Simulation summary

compound	system	method	remark	result
amorphous gallium-zinc oxide (5:1 Ga:Zn)	Ga atom (bonded to 4 O; 3.61 Å from the defect) at an O vacancy (charge +2; the missing O was bonded to 3 Ga; nearest metals Ga at 1.9 Å, Ga at 2.6 Å, Ga at 2.8 Å, Ga at 3.0 Å and Ga at 3.0 Å)	LAK on r2SCAN geometries	such values missed their lab check; a learned potential made the glass; includes a lasting rearrangement of the glass	gallium-71 quadrupolar coupling C_Q 18.5 MHz
amorphous Ga-Zn oxide (Ga:Zn = 2:1)	Ga atom (bonded to 4 O at 1.81 to 1.90 Å), defect-free, quenched sample 7	LAK on r2SCAN geometries	such values missed their lab check; a learned potential made the glass	gallium-71 quadrupolar coupling C_Q 15.9 MHz
amorphous indium-gallium oxide (1:5 In:Ga)	Ga atom (bonded to 4 O at 1.80 to 1.86 Å), no defects, quench #3	r2SCAN with semicore states	such values missed their lab check; a learned potential made the glass	gallium-71 quadrupolar coupling C_Q 11.5 MHz
glassy Ga2O3	Ga atom (bonded to 5 O at 1.90 to 2.02 Å), no defects, quench #6	r2SCAN with semicore states	such values missed their lab check; a learned potential made the glass; the sign means little, as η is near 1	gallium-71 quadrupolar coupling C_Q -20.2 MHz
non-crystalline In–Ga–Zn oxide with [In]:[Ga]:[Zn] = 1:4:1	Ga atom (bonded to 5 O; to 4 O without the defect; 3.15 Å from the defect) at an O vacancy holding one H (charge -1; as H on metal; the missing O was bonded to 1 In and 3 Ga; nearest metals Ga at 1.8 Å, Ga at 2.0 Å, In at 2.5 Å, Ga at 2.5 Å and Ga at 3.1 Å)	HSE06 on r2SCAN geometries	such values missed their lab check; a learned potential made the glass; metals trap two of the electrons, and in HSE06 such forms are almost never as stable as charge +1	gallium-71 quadrupolar coupling C_Q 12.3 MHz
amorphous gallium-zinc oxide (1:1 Ga:Zn)	Ga atom (with a share of the trapped electrons; neighbours O at 1.86, 1.97 and 2.11 Å; nearest metal Zn at 2.59 Å; 1.55 Å from the defect) at an O vacancy (charge 0; the missing O was bonded to 2 Ga and 1 Zn; nearest metals Ga at 1.6 Å, Zn at 1.7 Å, Ga at 2.8 Å, Zn at 3.0 Å and Ga at 3.2 Å)	LAK on r2SCAN geometries	such values missed their lab check; a learned potential made the glass	gallium-71 quadrupolar coupling C_Q -31.6 MHz; EFG asymmetry parameter η 0.64
amorphous indium-gallium oxide (1:2 In:Ga)	Ga atom (bonded to 4 O; 3.69 Å from the defect) at an O vacancy (charge +2; the missing O was bonded to 3 Ga; nearest metals Ga at 2.0 Å, Ga at 2.1 Å, Ga at 2.2 Å, In at 3.2 Å and Ga at 3.7 Å)	HSE06 on r2SCAN geometries	such values missed their lab check; a learned potential made the glass; includes a lasting rearrangement of the glass	gallium-71 quadrupolar coupling C_Q -21.8 MHz
non-crystalline In–Ga–Zn oxide with [In]:[Ga]:[Zn] = 2:1:1	Ga atom (bonded to 4 O; 3.10 Å from the defect) at an O vacancy with one H 2.9 Å away (charge -1; as H on metal; the missing O was bonded to 2 In, 1 Ga and 1 Zn; the metals nearest to the vacant site are Ga at 1.6 Å, In at 1.9 Å, Zn at 2.3 Å, In at 2.3 Å and Zn at 3.0 Å)	LAK on r2SCAN geometries	such values missed their lab check; a learned potential made the glass; it may ionize in a larger cell; metals trap two of the electrons, and in HSE06 such forms are almost never as stable as charge +1	gallium-71 quadrupolar coupling C_Q 13.3 MHz